Simulation summary

Q: What does HSE06 hybrid DFT give for the (P(N) + Ca(Ga)) complex in wurtzite GaN (P63mc, #186) (spin-polarized, total moment 0 μB at charge state +3 and 1 μB at charge state +2, not the lowest-energy structure but a metastable one at charge state +3) (remark: it has rearranged away from the named sites; one charge is never the lowest (negative U); the same atoms are lower as another defect; such values missed their lab check)?
A: The energy released on relaxing charge state +3 from the equilibrium geometry of charge state +2 to its own is 0.53 eV, the S (q = +3, from the q = +2 geometry) is 15, the effective vibrational energy ħΩ of the charge +3 state along the +3/+2 configuration coordinate is 28 meV, the energy released on relaxing charge state +2 from the equilibrium geometry of charge state +3 to its own is 0.59 eV, the S (q = +2, from the q = +3 geometry) is 17 and the effective vibrational energy ħΩ of the charge +2 state along the +3/+2 configuration coordinate is 28 meV.

Task: estimate the LAK + Landauer transport result for substitutional Ru on Al sites at the Σ3 (111)[1-10] STGB in CsCl-structured NiAl (solute coverage 3.52 atoms/nm²) (remark: the same calculation in r2SCAN missed its lab check on pure metals' clean boundaries; may not be converged).
Answer: segregation-induced change in GB specific resistance 0.178 fΩ m², ASR (area-specific resistance) 0.896 fΩ m², 1 − T̄ (T̄ = mean electron transmission probability) 49.1 % and area-normalized Landauer conductance 0.5483 ×10¹⁵ S/m²

Q: What does rev-vdW-DF2 give for the band of the wag of NH2 bonded to N and Rh (mixed with the bend of NH bonded to N and two Rh; one mode per cell) at the reacting site after the step N2H4 → NHNH2* + H* (N2H4 dissociates at a bond to H) on bare Rh(111) (1.0 nm² cell) (remark: such values missed their lab check in r2SCAN+rVV10; the product may have lower forms)?
A: The vibrational frequency in the harmonic approximation is 1018 1/cm.

Q: What does r²SCAN+rVV10//rev-vdW-DF2 give for the reaction TiCpCl3* → TiCl3* + (Cp)* on Si/Ti-terminated Ti5Si3(0001) (remark: the same calculation in rev-vdW-DF2 missed its lab check; run without spin, with rev-vdW-DF2's change with spin added; the program warned about an electronic state; it probably has a faster way to split; the saddle is mainly another motion than the bond's breaking)?
A: The activation energy from the adsorbed reactant is 1.42 eV and the transition-state energy relative to the gas-phase reactant is -1.28 eV.

Q: What does r²SCAN + T-matrix and Boltzmann transport give for a Ca(C) center in 3C-SiC (charge state +2, off-center Ca, free-carrier scattering neglected, defect concentration 1×10²⁰ cm⁻³) (remark: this method missed its lab check on dopants that give free carriers; the defect's scattering is probably a little low; may not be converged in the phonon mesh)?
A: The k_L (T = 300 K, boundary scattering length 20 nm) is 25.9 W/m-K, the k_L (T = 300 K, boundary scattering length 100 nm) is 50.0 W/m-K and the k_L (T = 300 K, boundary scattering length 1000 nm) is 77.4 W/m-K.

Task: estimate the r²SCAN+rVV10 result for Ba- and Nb-codoped o-HfO2 (Pca2₁), Ba at 6.25% and Nb at 12.5% of the cation sublattice (no applied stress, one SQS realization with cell contents Hf26Nb4Ba2O64).
Answer: volume per cation site 33.81 Å^3 and average polar distortion amplitude per anion, measured from the fluorite positions 0.301 Å

Task: estimate the ωB97X-D3(BJ) result for the product complex of the gas-phase protolysis Ir(CH2CHCHCH2)Cp + N2H4 → Ir(CH2CHCHCH2)(NH2NH) + CpH (singlet state).
Answer: entropy relative to the separated reactants at 298 K and 1 bar -182.5 J/(mol K) and Hirshfeld group charge Q of the atoms originating from the first reactant -0.06 e

Task: estimate the HSE06 on r²SCAN geometries result for an O atom (bonded to 1 In and 3 Zn; 2.87 Å from the defect) at an O vacancy with one H 2.6 Å away (charge +1; as H on metal; the missing O was bonded to 1 In and 3 Zn; the metals nearest to the vacant site are Zn at 2.4 Å, Zn at 2.6 Å, Zn at 2.7 Å, In at 2.9 Å and Zn at 3.1 Å) in amorphous oxide of In and Zn in the atomic ratio 1:5 (remark: such values missed their lab check; a learned potential made the glass; includes a lasting rearrangement of the glass; the sign means little, as η is near 1).
Answer: ¹⁷O quadrupolar coupling constant C_Q -2.16 MHz

Task: estimate the HISS result for a Pt(C) center in cubic diamond (C) (total magnetic moment 1 μB for q = +1 and 0 μB for q = 0) (remark: the spin is unsure).
Answer: generalized coordinate change ΔQ, charge states +1/0 2.74 amu^½ Å and largest single-atom relaxation between charge states +1 and 0 0.17 Å

Q: What does HSE06 on r²SCAN geometries give for bulk ZnTe (F-43m) in which I substitutes for 6.25% of the Te (N_I = 1.1×10²¹ cm⁻³) (neutral dopants in a periodic supercell, lattice constants fixed at the undoped r2SCAN+rVV10 values, without SOC) (remark: not checked against measurements; the sampled k-points may miss some valleys)?
A: The Fermi level relative to the conduction band minimum is 0.757 eV.

Q: What does PBEsol ΔSCF on r²SCAN+rVV10 geometries give for a surface O atom (bonded to H and Zn, and to Si of the adsorbate; donating an H bond to O; 0.5 Å above the adsorbate-free surface's top heavy atom) beside intact adsorbed SiMe2(NMe2)2 on hydroxylated wurtzite ZnO(0001), with 5.6 bridging OH per nm² (coverage 0.92 per nm²) (remark: its lab check passed, but had no case like this; the slab has an unscreened polarization field; the slab's own field lowers the top's lines by roughly 0.2 eV against the substrate's; a bond of the surface opens)?
A: The O 1s core-level binding energy (CLBE, from the surface's pre-adsorption vacuum level, aligned to one measured peak) is 534.57 eV and the O 1s relative binding energy (substrate line set to zero) is 1.05 eV.

Task: estimate the DFT-LDA result for a bilayer of HfSSe (Se-Hf-S from the bottom) on HfSSe (S-Hf-Se from the bottom) in AbC AcB stacking (bottom-up stacking notation, uppercase anions) (remark: not checked against measurements).
Answer: VBM energy with the top-side vacuum level set to zero -5.668 eV and energy of the conduction band bottom with the top-side vacuum level set to zero -5.282 eV